## In-Ga-Zn oxide (amorphous, 1:3:6 metal atomic ratio), O atom (bonded to 3 Zn; 3.63 Å from the defect) at an O vacancy (charge 0; the missing O was bonded to 1 Ga and 3 Zn; nearest metals Zn at 1.4 Å, Zn at 1.6 Å, Zn at 2.0 Å, Ga at 2.5 Å and Zn at 2.9 Å)
r2SCAN results
remark: such values missed their lab check; a learned potential made the glass
C_Q (e²qQ/h) of ¹⁷O: 4.03 MHz
asymmetry η_Q of the quadrupole coupling tensor: 0.23

## the reaction SiClCH3* → CH3* + SiCl* on Si-terminated MnP-type RhSi(011) (axes b < a < c)
optB88-vdW//rev-vdW-DF2 results
remark: the same calculation in rev-vdW-DF2 missed its lab check
forward barrier E_a,fwd, referenced to the adsorbed reactant: 1.00 eV

## 3C-SiC (space group F-43m), 300 K, relaxation-time approximation
HSE06 (partly with r²SCAN force constants) + Boltzmann transport (3- and 4-phonon and isotope scattering) results
cut-off frequency below which phonon modes account for 10% of the lattice heat conduction: 1.5 THz
cut-off frequency below which phonon modes account for 50% of the lattice heat conduction: 5.5 THz
cut-off frequency below which phonon modes account for 90% of the lattice heat conduction: 11 THz

## clean NiAl(110) surface after uptake of 13.0 F atoms/nm², removal of one surface atom as AlF3(g), surface area of 0.92 nm² per cell
RPBE//r²SCAN+rVV10 results
remark: not checked against measurements; a rebuilt layer, which a real surface needn't reach; an upper bound
ΔE_rem (minimum over sites found, any ligands supplied by the surface): 1.58 eV

## CHF3 on an initially clean TiO2(101) surface, anatase polymorph, 0.86 intact molecules per nm²
rev-vdW-DF2//r²SCAN+rVV10 results
remark: not checked against measurements
E_ad (negative values indicate attraction to the surface): -0.38 eV

## the gas-phase dissociative ionization e⁻ + Ga(NEt2) → Ga + NEt2⁺ (rearranged) + 2 e⁻
r²SCAN-D4//ωB97X-D3(BJ) results
remark: not checked against measurements
0 K thermochemical limit for the reaction: 8.23 eV

## cyclo[CH2CH2CH2CHCHCH]* → chd* + H* on W(110), chd: 1,3-cyclohexadiene
rev-vdW-DF2 results
stretched C-H bond length in the TS geometry (bond breaking): 1.49 Å
magnitude of the TS imaginary frequency with the slab atoms held fixed: 907 cm^-1
net QTAIM charge on the adsorbate in the transition state: -1.02 e
ZPE difference between transition state and initial state: -0.12 eV

## free-standing (101) slab of polar orthorhombic (Pca21) Hf0.5Zr0.5O2 with 6 cation layers, polarization along the c axis, alternating Hf/Zr layers, OH⁻ added to the positive side and H⁺ to the negative side, 1 of each per 37 Å² surface cell
r²SCAN+rVV10 results
remark: not checked against measurements
effective coordination number CN_eff for cation plane 1, starting from the surface with positive polarization charge: 5.2
effective coordination number CN_eff for cation plane 2, starting from the surface with positive polarization charge: 6.8
effective coordination number CN_eff for cation plane 3, starting from the surface with positive polarization charge: 6.8
effective coordination number CN_eff for cation plane 4, starting from the surface with positive polarization charge: 6.7
effective coordination number CN_eff for cation plane 5, starting from the surface with positive polarization charge: 6.4
effective coordination number CN_eff for cation plane 6, starting from the surface with positive polarization charge: 5.0